Simulation summary

Task: estimate the PBEsol+DMFT result for trigonal CoAu3Ta4 in P-3m1, #164.
Answer: largest persistent d-electron local moment in the paramagnet 0.149 μ_B, maximum short-time (τ = 0) d-shell moment 1.442 μ_B and ratio of the quasiparticle effective mass to the band mass 1.053

Q: What does PBEsol+DMFT give for monoclinic VTaS4 in P2/c, #13?
A: The largest persistent d-electron local moment in the paramagnet is 0.885 μ_B, the maximum short-time (τ = 0) d-shell moment is 2.011 μ_B and the ratio of the quasiparticle effective mass to the band mass is 1.623.

Q: What does PBEsol+DMFT give for IrMn in P4/mmm?
A: The largest persistent d-electron local moment in the paramagnet is 1.773 μ_B, the maximum short-time (τ = 0) d-shell moment is 2.631 μ_B and the ratio of the quasiparticle effective mass to the band mass is 3.461.

Q: What does PBEsol+DMFT give for orthorhombic Mn3B4 in Immm, #71 (biaxially strained by -0.8% in the (100) plane)?
A: The largest persistent d-electron local moment in the paramagnet is 1.198 μ_B, the maximum short-time (τ = 0) d-shell moment is 2.180 μ_B and the ratio of the quasiparticle effective mass to the band mass is 3.024.

Q: What does PBEsol+DMFT give for orthorhombic CrRhNi2 in F222, #22 (biaxially strained by +2.4% in the (001) plane)?
A: The largest persistent d-electron local moment in the paramagnet is 1.964 μ_B, the maximum short-time (τ = 0) d-shell moment is 2.821 μ_B and the ratio of the quasiparticle effective mass to the band mass is 2.685.

Task: estimate the PBEsol+DMFT result for Fe5Al2Si in Fmmm.
Answer: largest persistent d-electron local moment in the paramagnet 2.050 μ_B and maximum short-time (τ = 0) d-shell moment 2.418 μ_B

Q: What does PBEsol+DMFT give for monoclinic CuMoSe3Te in Pm, #6?
A: The largest persistent d-electron local moment in the paramagnet is 0.242 μ_B, the maximum short-time (τ = 0) d-shell moment is 1.814 μ_B and the ratio of the quasiparticle effective mass to the band mass is 1.101.

Task: estimate the PBEsol+DMFT result for rhombohedral Mn2Pd4InSb in R-3m, #166.
Answer: largest persistent d-electron local moment in the paramagnet 4.005 μ_B and maximum short-time (τ = 0) d-shell moment 4.080 μ_B

Q: What does PBEsol+DMFT give for monoclinic TiNi2Al5 in P2/m, #10?
A: The largest persistent d-electron local moment in the paramagnet is 0.165 μ_B, the maximum short-time (τ = 0) d-shell moment is 1.632 μ_B and the ratio of the quasiparticle effective mass to the band mass is 1.207.

Task: estimate the PBEsol+DMFT result for hexagonal NaLaNiCuAs2 in P-6m2, #187 (biaxially strained by -1.6% in the (0001) plane).
Answer: largest persistent d-electron local moment in the paramagnet 0.129 μ_B, maximum short-time (τ = 0) d-shell moment 1.007 μ_B and ratio of the quasiparticle effective mass to the band mass 1.269

Task: estimate the PBEsol+DMFT result for rhombohedral HfTi2W2N5 in R3m, #160.
Answer: largest persistent d-electron local moment in the paramagnet 0.107 μ_B, maximum short-time (τ = 0) d-shell moment 1.426 μ_B and ratio of the quasiparticle effective mass to the band mass 1.087

Task: estimate the PBEsol+DMFT result for W2Co8NiGa in P3m1.
Answer: largest persistent d-electron local moment in the paramagnet 0.683 μ_B, maximum short-time (τ = 0) d-shell moment 1.549 μ_B and ratio of the quasiparticle effective mass to the band mass 1.608

Task: estimate the PBEsol+DMFT result for C15 ScNi2 (uniaxial [001] strain of -2%).
Answer: largest persistent d-electron local moment in the paramagnet 0.056 μ_B, maximum short-time (τ = 0) d-shell moment 1.017 μ_B and ratio of the quasiparticle effective mass to the band mass 1.243

Task: estimate the PBEsol+DMFT result for tetragonal BaLaTi2O6 in P4/mmm, #123.
Answer: largest persistent d-electron local moment in the paramagnet 0.188 μ_B, maximum short-time (τ = 0) d-shell moment 1.258 μ_B and ratio of the quasiparticle effective mass to the band mass 1.398

Task: estimate the PBEsol+DMFT result for Ni8CuAg in P4/m.
Answer: largest persistent d-electron local moment in the paramagnet 0.347 μ_B, maximum short-time (τ = 0) d-shell moment 1.027 μ_B and ratio of the quasiparticle effective mass to the band mass 2.454

Task: estimate the PBEsol+DMFT result for rhombohedral Cu2MoCl6 in R-3, #148 (biaxially strained by +0.75% in the (0001) plane) (remark: doubtful: the run may have ended in a false, metastable or unconverged electronic or spin state).
Answer: largest persistent d-electron local moment in the paramagnet 2.085 μ_B and maximum short-time (τ = 0) d-shell moment 2.548 μ_B